Simulation summary

According to ωB97M-V/SMD//B3LYP-D4 with no outer waters, aqueous [Si(C2H4NO2)(OH)5]²⁻ (octahedral, singlet, ligand bound by 1 amine N; ligand, in any protonation state: glycinate) has an intrinsic atomic orbital charge on Si of 1.80 e, an intrinsic atomic orbital charge on the glycinate ligand of -0.74 e, a mean intrinsic atomic orbital charge per hydroxide ligand of -0.61 e and an intrinsic atomic orbital charge on the most positive H of 0.374 e.